Computed values

Calculations on GaY<sub>2</sub>SbO<sub>7</sub> (Imma, no. 74) with r2SCAN yield a Sb 5s orbital occupancy per atom of 0.7, an occupied Sb 5s band centre relative to the VBM of -8.28 eV, a Sb 5p orbital occupancy per atom of 1.1, an occupied Sb 5p band centre relative to the VBM of -5.08 eV, an O 2p orbital occupancy per atom of 5.0 and an occupied O 2p band centre relative to the VBM of -2.62 eV.
Calculations on NaAlGeSe3 (P21/m) with r2SCAN+rVV10 yield a CBM effective mass of 0.35 m0.
With r2SCAN+rVV10, we obtain for PtMgBa<sub>2</sub> (P3m1, no. 156) a mean Ba Bader volume of 48.6 Å³, a mean Mg Bader volume of 19.1 Å³ and a mean Pt Bader volume of 46.0 Å³.
With r2SCAN+U, we obtain for β-BaV<sub>2</sub>P<sub>4</sub>O<sub>14</sub> a C45 of 1.5 GPa, a C46 of -1.2 GPa and a C56 of -2.1 GPa.